DFT results

PBEsol ΔSCF on r2SCAN+rVV10 geometries run on clean C54-TiSi2(001), F atom (bonded to Ti of the surface) of reacted SiMe3F (split into C3H9Si (on Si and Ti) and F (on Ti)), 0.64 nm⁻² coverage (remark: not checked against measurements; the thin slab distorts; the surface is metastable, as it has a lower form; other products may be lower) finished: core-level F 1s binding-energy shift (relative to F bonded to Si in gaseous SiMe3F, after adding the adsorbate-free surface's work function) = -4.12 eV
HSE06 hybrid DFT run on beta-silicon nitride, interstitial iridium atom, charge -2, spin 1/2, about C3h symmetry, nucleus: N with 3 Si at 1.73 to 1.79 Å, 2.57 Å from the atom with the most spin, mean of 3 alike (remark: this charge is never the stable one) finished: site-projected net spin of p character (PAW sphere) = 0.046 electrons
one-shot HSE06 on r2SCAN+rVV10 orbitals and geometries run on a free-standing (111) film of 5 cation layers cut from cubic (fluorite, Fm-3m) CeO2, with 1 × (3 O replaced by 2 N) on each face per 51 Å² cell (remark: not checked against measurements) finished: surface energy (mean of both faces, relative to the crystal and free NH3 and H2O at 0 K) = 2.4 J/m2, energy relative to the bulk cubic (fluorite, Fm-3m) phase and free NH3 and H2O at 0 K = 771.6 meV per cation, energy to replace 3 O of the bare film with 2 N, using NH3 and producing H2O (negative if favored) = 5.160 eV, ΔIP vs. bare film (bulk VBM reference, mean of both surfaces) = -0.96 eV
DD-r2SCAN run on HZO [Pc, no. 7], pair made of silicon replacing hafnium and an oxygen vacancy defect, O position, neighbour shell 2 Hf + 2 Zr averaging 2.19 Å, spin moment 1 μB at q = +1, 0 μB at q = 0, metastable at q = 0 (remark: one charge is never the lowest (negative U)) finished: charge-state transition level (0/+) referenced to the VBM = 4.63 eV, charge-state transition level (0/+) under the CBM = 1.71 eV
transition-state theory on rev-vdW-DF2//r2SCAN+rVV10 run on OH-covered amorphous SiO2 (4.1 nm⁻²), etch step (*O)3Si(OH) + HF(g) + NH3(g) → (*O)2SiF(OH) + *OH + NH3(g) (HF breaking the Si-O back bond, with NH3 as the proton's relay), initial Si site coordination: 4 O at 1.59/1.61/1.64/1.65 Å, A_cell = 1.45 nm² (remark: r2SCAN+rVV10 missed its lab check on barriers; one patch of a glass that a learned potential made; one site of one small amorphous model; the surface is metastable, as it has a lower form) finished: log10 of the rate coefficient in s⁻¹ for crossing the activation barrier from the adsorbed state, 25 °C = -2.9, log10 of the rate coefficient in s⁻¹ for crossing the activation barrier from the adsorbed state, 250 °C = 3.7, log10 of the rate coefficient in s⁻¹ for crossing the activation barrier from the adsorbed state, 600 °C = 7.2
B3LYP-D4/C-PCM with 12 explicit outer waters run on [Cd(C3H2O4)(OH)(H2O)4]− in water, octahedral, singlet, ligand bound by 1 carboxyl O; ligand, in any protonation state: malonate finished: average distance from cadmium to the coordinated carboxyl oxygen = 2.353 Å, mean Cd–O(hydroxo) distance = 2.208 Å, ⟨r(Cd–OH2)⟩ = 2.389 Å, number of solute–H···OH₂ hydrogen bonds to the outer waters = 7, number of HOH···solute hydrogen bonds from the outer waters = 10
rev-vdW-DF2 run on reaction Si2H6* → SiH3SiH2* + H* on Si-terminated tetragonal MoSi2(112) precovered with 3.6 (Cp) per nm², slab area 1.65 × 10⁻¹⁴ cm² per cell (remark: this method missed its lab check on clean surfaces' barriers; the layer rearranges into a higher form than its reference, and a lower one may exist; the search may have missed a lower arrangement of the layer; the clean surface's cell may differ in width; it binds differently on the clean surface) finished: ΔE_a,app (covered − clean), with gas-phase reference states = 0.79 eV
harmonic transition-state theory on optB88-vdW//rev-vdW-DF2 run on reaction Cu(CH3CH(CH2)CH3)* + H* → Cu* + CH3CH(CH3)CH3* on Al/Cu-terminated η2-CuAl(001) (axes b < c < a) (remark: the same calculation in rev-vdW-DF2 missed its lab check on barriers) finished: lg(k_rev/s⁻¹) at 300 °C, site-normalised, unit coverages = 3.1
one-shot HSE06 on r2SCAN+rVV10 orbitals and geometries run on a free-standing (011) film of 6 cation layers cut from polar orthorhombic (Pca21) ZrO2, polar axis c, bare (remark: this method missed its lab check; it may have no barrier to the lower form; only metastable; the k-mesh can miss a band edge) finished: ionization energy from the bulk VBM at the positive polar surface = 6.70 eV, IP (bulk VBM, P⁻ surface) = 7.76 eV
TASK on r2SCAN+rVV10 geometries run on 2H-WS2 (space group P63/mmc) with Ru replacing 4.17% of the W atoms (7.7×10²⁰ cm⁻³), bulk van der Waals crystal, ordered neutral dopants, lattice fixed at undoped-host r2SCAN+rVV10 values, mm2 (C2v) site, without spin-orbit coupling (remark: not checked against measurements; another form is close in energy, and other methods may prefer it) finished: E_c(0.25 of K→H) − E_CBM in the undoped host = 0.023 eV, change on doping in the energy of the conduction valley at 0.25 of the way from K to H relative to the band edge = -0.040 eV
B3LYP-D4/C-PCM with no outer waters run on triply charged cation [Fe(C7H6N2)(H2O)5]³⁺ in water, octahedral, sextet, ligand bound by 1 ring N, protonated at ring N; ligand, in any protonation state: benzimidazole finished: bond distance d(O–H) for the H with the most positive atomic charge = 0.973 Å, ZPE = 642.7 kJ/mol, iron coordination number (CN) = 6
LAK on r2SCAN geometries run on AlP:Mg (F-43m, [Mg] = 1.5×10²¹ cm⁻³, 6.25% of the Al sublattice), neutral dopants in a periodic supercell, undoped r2SCAN lattice parameters, without SOC (remark: the same calculation in HSE06 missed its lab check) finished: computed hole-induced band gap change in the pristine host (jellium model, equal carrier density) = 0.050 eV, hole effective mass from the plasma frequency (undoped host in jellium, same p) = 0.698 m_0, unscreened plasma energy of the pristine host with as many holes and a uniform compensating background charge = 1.73 eV
HSE06 at r2SCAN's lattice run on wurtzite ZnO [P63mc], Ag on Zn's site next to S on O's site, charge 0, nearly C3v symmetry, local vibrational mode: the highest of 3, mainly a stretch of Ag-S, in a phonon gap (remark: its lab check passed, but had no case like this) finished: harm. freq. = 361 cm⁻¹
rev-vdW-DF2 run on SiH4/Mo(110) with 1.7 acac nm⁻² preadsorbed, 1.75 nm² cell, acac: acetylacetonate (remark: this method missed its lab check on clean surfaces; the layer rearranges into a higher form than its reference, and a lower one may exist; an adsorbed state may be short-lived; it may split as it lands; the search may have missed a lower arrangement of the layer) finished: adsorption energy, with more negative values meaning stronger binding = -2.29 eV
r2SCAN on r2SCAN+rVV10 geometries run on adsorbate-free Pt (111) facet, surface Pt atom (bonded to 9 Pt, and to Ti of the adsorbate; level with the adsorbate-free surface's top heavy atom; one of 2 alike) beside the adsorbed product of the step TiCl3* → TiCl2* + Cl* (earlier: TiCl4 dissociates at its bond to Cl), 0.94 nm⁻² coverage (remark: the program warned about the relaxation's electronic state; the product may have lower forms) finished: Q_Bader of Pt (ground state) = -0.06 e, Bader charge of Pt with the core hole (hole charge included) = 0.01 e
r2SCAN meta-GGA run on amorphous mixed oxide of indium, gallium and zinc in the atomic proportions 4:1:1, O atom (bonded to 2 In, 1 Ga and 1 Zn; 2.90 Å from the defect) at interstitial H (charge +1; as a hydroxyl; nearest metals In at 2.5 Å, In at 2.6 Å, In at 2.6 Å, In at 2.7 Å and Ga at 2.8 Å) (remark: such values missed their lab check; a learned potential made the glass) finished: ¹⁷O NMR quadrupolar coupling parameter C_Q = -2.04 MHz, EFG asymmetry parameter η = 0.32